Within rVV10, Bi2Se2BrCl [Pm] is found to have a maximum phonon frequency at Γ (simulation cell) of 174.6 cm^-1.
Sr4Sc4InGa3 [I4mm] was studied in DFT-r2SCAN, where its maximum phonon frequency at Γ (simulation cell) equals 246.1 cm^-1, its SrScIn–SrScGa mixing energy (P4/nmm endmembers as reference) equals 5.518 meV atom⁻¹ and its DOS within ~0.4 eV of EF equals 0.527 states/eV per atom.
Within r²SCAN+D3(BJ), Ba2Sr3CaO6 [No. 12] is found to have a maximum phonon frequency at Γ (simulation cell) of 410.2 cm^-1.
Within MACE-MPA-0 (machine-learned potential), Mg2Sc2Ni [Fmmm] is found to have a maximum phonon frequency at Γ (simulation cell) of 240.8 cm^-1.
HfTi4Mn [No. 2] was studied in PET-OMat-S (machine-learned potential), where its maximum phonon frequency at Γ (simulation cell) equals 281.7 cm^-1.
Within HSE06+D3(BJ), Hg4Br3Cl3I2 [Fmm2] is found to have a maximum phonon frequency at Γ (simulation cell) of 240.2 cm^-1.
NbPt2Ni [No. 12] was studied in SevenNet-l3i5 (machine-learned potential), where its maximum phonon frequency at Γ (simulation cell) equals 208.2 cm^-1.
Within PET-MAD-S 1.6 (machine-learned potential), K3Br2ClF6 [No. 12] is found to have a maximum phonon frequency at Γ (simulation cell) of 477.1 cm^-1 and a KClF2–KBrF2 mixing energy (C2/m endmembers as reference) of 1.751 meV atom⁻¹.